Calculated properties

formula, space group, method, remark, top zone-centre optical mode [1/cm]
rhombohedral Na2TaBiO6, No. 146, DFT (r2SCAN), without LO-TO splitting, 827